First-principles data

crystal	symmetry	system	measured	functional	result
monoclinic Ag₂CdGeSe₄	#7	-	-	r2SCAN+rVV10	formation energy -0.35 eV per atom
hexagonal GaPtZn₂	#194	neutral zinc vacancy, Zn-rich growth conditions	-	r2SCAN	formation energy 0.91 eV
ikunolite (Bi₄S₃)	-	-	density = 7.97 g/cm³ (ikunolite)	optB86b-vdW	density 7.83 g/cm³; energy above competing phases 31 meV/atom; states at Fermi level 0.16 per eV per atom
trigonal AlGa₃₅N₃₆	#156	-	-	r2SCANh	volume 11.3 Å³ per atom
Cu3O2	R-3m	(01-12) surface	-	r2SCAN	work function 5.70 eV
Cs4AuCl3	Cmmm	(201) surface	-	the study of adsorption in HSE06 (starting from r2SCAN+rVV10's structures)	adsorption energy of CO by HSE06 -0.04 eV
Rb2Ca(CO3)2	R-3m	-	-	HSE06	theoretical least direct gap 6.38 eV; theoretical band gap with spin-orbit coupling 6.38 eV
monoclinic Ga₁₂In₈La₁₁O₄₈Sc	#5	-	-	r2SCANh	formation energy -2.72 eV per atom
V2O3(SeO4)2	C2/c	-	-	HSE06	formation energy -1.33 eV per atom
tetragonal HfLu₄N₅	#139	-	-	r2SCAN	formation energy -2.05 eV per atom
Ta2V2C3	C2/m	-	-	r2SCAN	density 10.51 g/cm³; energy above competing phases 2 meV/atom; cohesive energy 7.55 eV/atom; states at Fermi level 0.50 per eV per atom
monoclinic Rb₂Te₅	#12	-	-	r2SCAN+rVV10	net magnetic moment 0.00 μB per atom